DFT results

According to r²SCAN, Y2RhSi2 in P4/mbm has a reflectance at 450 nm of 48 %, a reflectance at 550 nm of 46 %, a reflectance at 633 nm of 44 % and a reflectance at 650 nm of 44 %. According to r²SCAN, Ni5SiBi in P4/mmm has a per-atom electron population of the occupied Ni(3d) states of 8.9, a barycentre of the filled part of the Ni 3d band referenced to the Fermi energy of -2.03 eV, a per-atom electron population of the occupied Si(3p) states of 3.2, a barycentre of the filled part of the Si 3p band referenced to the Fermi energy of -4.47 eV, a per-atom electron population of the occupied Bi(6s) states of 1.7 and a barycentre of the filled part of the Bi 6s band referenced to the Fermi energy of -12.43 eV. According to r2SCAN+U, Cd2NiTeO6 in P21/c has a Vzz(Cd) of -6.47 ×10²¹ V/m², an EFG asymmetry parameter η at the Cd site of 0.35, a Vzz(Ni) of -1.40 ×10²¹ V/m², an EFG asymmetry parameter η at the Ni site of 0.91, an absolute value of the nuclear quadrupole coupling constant of nickel of 5.50 MHz and a frequency of the uppermost Ni NQR line of 3.11 MHz. According to r2SCAN+rVV10, K4ScPu3S8 in R-3m has an in-plane (ab) hole effective mass of 38 mₑ. According to r²SCAN, europium iron arsenide in I4/mmm has a N(EF) of 0.23 per eV per atom. According to r²SCAN, RbLiSiF6 in P312 has a cell volume per atom of 14.6 Å³ per atom. According to r²SCAN, ErCo3Ga2 in P6/mmm (remark: 4f moments left out) has a slope of ln(magnetic moment) vs. ln(volume) of 1.48 and a hydrostatic bulk modulus of 136 GPa. At the r²SCAN level, Ra2TcF8 in C2/m shows a local magnetic moment on Tc of 1.71 Bohr magnetons. At the r²SCAN level, the 193Ir Mössbauer spectrum of Rb2IrBr2F4 in I4/mmm shows an Ir isomer shift relative to Ir metal of -1.19 mm/s. At the r²SCAN level, Ba2Pt4In3 in Cmce shows a ρλ along the worst axis of 27.6 ×10⁻¹⁶ Ω m². According to r²SCAN, Hf3Cu4Si6 in I4/mmm has a N(EF) with SOC of 0.21 per eV per atom and a cohesive energy including spin-orbit coupling of 5.19 eV/atom. At the r²SCAN level, MgCu in Pm-3m shows a partial DOS of Cu 3d states at EF per eV and Cu atom of 0.054.